Calculations on Mg6PtGa2 (space group P-62m) with r2SCAN meta-GGA yield a width of hyperbolic range of 0.00 eV and a mean interband ε2 from 800 to 2500 nm of 59.
With r2SCAN+rVV10, we obtain for K2NpCl6 (space group C2/m) a net magnetic moment of 0.3 μB/atom.
Calculations on FePdAu (space group C2/m) with r2SCAN meta-GGA yield a site moments (Fe) of 3.28 μB, a site moments (Pd) of 0.31 μB and a site moments (Au) of 0.04 μB.
Calculations on Ba3Zn5 (space group P6_3/mmc) with r2SCAN meta-GGA yield a unscreened plasma energy of free electrons of 3.08 eV, a least unscreened plasma energy over polarisations of 1.72 eV, a lowest plasmon of 9.27 eV, a plasmonic quality −ε1/ε2 at 633 nm of 0.70, a sunlight absorbed by an opaque piece of 41 % and a daylight through a 10 nm film of 44 %.
With r2SCAN meta-GGA, we obtain for MnCoZn2 (space group I4/mmm) a nearest neighbours (Co–Zn) of 2.48 Å, a nearest neighbours (Mn–Co) of 2.49 Å and a nearest neighbours (Mn–Zn) of 2.62 Å.
With r2SCAN meta-GGA, we obtain for Sr2Ge (space group P63/mmc) an interband ε2 (3 eV) of 8.1 and an interband ε2 (5 eV) of 6.5.
With r2SCAN+U+rVV10, we obtain for KLiMnBr6 (space group P312) a field gradient Vzz (K) of -1.02 ×10²¹ V/m², a field gradient's asymmetry (K) of 0.00, a quadrupole coupling size (K) of 1.49 MHz, a highest NQR line (K) of 0.746 MHz, a field gradient Vzz (Li) of 0.014 ×10²¹ V/m² and a field gradient's asymmetry (Li) of 0.00.
Calculations on TiPd6Tl (space group P4/mmm) with r2SCAN meta-GGA yield a permittivity at 633 nm (ε1) of 4.0 and a permittivity at 633 nm (ε2) of 40.
With r2SCAN+rVV10, we obtain for C13H12O2 (space group P-1) a gap slope with pressure of -165 meV/GPa, a calculated gap slope with log volume of 2.09 eV, a calculated least direct gap slope with log volume of 2.02 eV and a hydrostatic bulk modulus of 12.6 GPa.
Calculations on AuSn5Te4 (space group I4/mmm) with r2SCAN+rVV10 yield an absorption of a small sphere in water (400 to 700 nm) of 11 μm²/μm³ and an absorption of a small sphere in water (700 to 1350 nm) of 2.5 μm²/μm³.
Calculations on AuIrS2 (space group P6_3/mmc) with r2SCAN meta-GGA yield an electron density of states mass of 1.5 m_e, an effective density of conduction states at 300 K of 4.4e+19 per cm³, a distance to the next conduction band of 1.04 eV, a hole mass of 0.70 m_e, a hole density of states mass of 3.0 m_e and an effective density of valence states at 300 K of 1.3e+20 per cm³.
With r2SCAN+rVV10, we obtain for Rb2HgSe2 (space group Ibam) an electrons per atom (filled shells, Rb 4p) of 6.0, a band centre from the valence band top (filled shells, Rb 4p) of -10.70 eV, an electrons per atom (filled shells, Hg 5d) of 10, a band centre from the valence band top (filled shells, Hg 5d) of -6.18 eV, an electrons per atom (filled shells, Se 4p) of 5.2 and a band centre from the valence band top (filled shells, Se 4p) of -1.14 eV.
Calculations on YbSiO3 (space group Pm-3m) with r2SCAN meta-GGA yield a colour CIELAB (L*) of 44, a colour CIELAB (a*) of 0.00, a colour CIELAB (b*) of -2 and a colour CIELAB (C*) of 2.
Calculations on CaMg2In9 (space group P4/mmm) with r2SCAN meta-GGA yield a unscreened plasma energy of free electrons of 7.06 eV, a least unscreened plasma energy over polarisations of 6.45 eV, a lowest plasmon of 11.40 eV, a plasmonic quality −ε1/ε2 at 633 nm of 2.2, a sunlight absorbed by an opaque piece of 13 % and a daylight through a 10 nm film of 18 %.
Calculations on RbCu3Sc2S5 (space group Cmcm) with r2SCAN meta-GGA yield a nearest neighbours (Cu–S) of 2.27 Å, a nearest neighbours (Sc–S) of 2.54 Å and a nearest neighbours (Rb–S) of 3.24 Å.
With r2SCAN meta-GGA, we obtain for Pd3PtAl4 (space group R3) a resistivity times mean free path along worst axis of 23.8 ×10⁻¹⁶ Ω m².
Calculations on Ag2AlSbS4 (space group P1) with r2SCAN meta-GGA yield a r2SCAN gap without the coupling of 1.38 eV.
With r2SCAN meta-GGA, we obtain for CaCuAl3 (space group I4mm) a quadrupole coupling size (Cu) of 5.85 MHz and a highest NQR line (Cu) of 2.93 MHz.
With r2SCAN+rVV10, we obtain for GeS (space group P4/m) an elastic constant (C11) of 24.4 GPa, an elastic constant (C12) of 2.8 GPa, an elastic constant (C13) of 11.1 GPa, an elastic constant (C33) of 91.8 GPa, an elastic constant (C44) of 5.3 GPa and an elastic constant (C66) of 5.0 GPa.
Calculations on AsSeCl (space group P2_1/c) with r2SCAN+rVV10 yield a formation energy of -0.5 eV/atom.
With r2SCAN meta-GGA, we obtain for CdPtSbO6 (space group P-31c) a mean Bader charge (Cd) of 1.44 e, a mean Bader charge (Pt) of 1.81 e, a mean Bader charge (Sb) of 3.00 e and a mean Bader charge (O) of -1.04 e.
With r2SCAN+rVV10, we obtain for SrMg2Br6 (space group P-31m) a mean Bader charge (Sr) of 1.62 e, a mean Bader charge (Mg) of 1.72 e and a mean Bader charge (Br) of -0.84 e.
With r2SCAN meta-GGA, we obtain for CrAu4Zn3 (space group R-3m) a bulk modulus of 130 GPa.
Calculations on NiCr3(OH)6Cl2 (space group R-3m) with r2SCAN+U shifted to the HSE06 gap yield a refractive index at 589 nm (across c) of 1.79 and a refractive index at 589 nm (along c) of 1.81.